Calculated properties

At the r2SCAN molecular dynamics level, the recoil ejection of Si(OH) from the surface of Si(111), with one OH on each top Si atom (kick along the outward normal to the group Si(OH) as a whole, which has 3 Si-Si bonds to the surface and whose Si lies 2.15 Å below the highest atom, 1.15 nm² cell at 0 K, one trajectory after a recoil of 7.871 eV) shows a normal translational energy of Si(OH) at t = 8.8 fs of 6.99 eV, a normal translational energy of Si(OH) at t = 19.3 fs of 4.76 eV, a normal translational energy of Si(OH) at t = 31.3 fs of 2.76 eV, a normal translational energy of Si(OH) at t = 47.8 fs of 1.89 eV, a normal translational energy of Si(OH) at t = 67.3 fs of 1.40 eV and a normal translational energy of Si(OH) at t = 88.3 fs of 1.05 eV. According to r2SCAN molecular dynamics, the recoil ejection of Si(OH) from the surface of α-cristobalite SiO2(101) with 4.9 single silanols per nm² (kick along the outward normal to the group Si(OH) as a whole, which has 3 Si-O bonds to the surface and whose Si lies 1.59 Å below the highest atom, 1.63 nm² cell at 0 K, one trajectory after a recoil of 25.19 eV) has a normal translational energy of Si(OH) at t = 58.25 fs of 3.37 eV, a normal translational energy of Si(OH) at t = 71.58 fs of 2.85 eV and a normal translational energy of Si(OH) at t = 86.33 fs of 2.47 eV.